According to SCAN+rVV10, Sn₂MoSiO₆ [#146] has a magnetic moment per atom of 0.2 μB/atom.
According to r²SCAN, Mo₃Rh [#223] has an electronic DOS in a window of about ±0.2 eV centered on the Fermi energy of 1.255 states/eV per atom, a Voigt–Reuss–Hill shear modulus of 104.3 GPa, a Young's modulus (Voigt–Reuss–Hill average) of 278.2 GPa, an elastic stiffness coefficient c11 of 510.3 GPa, an elastic stiffness coefficient c12 of 164.2 GPa and an elastic stiffness coefficient c44 of 73.34 GPa.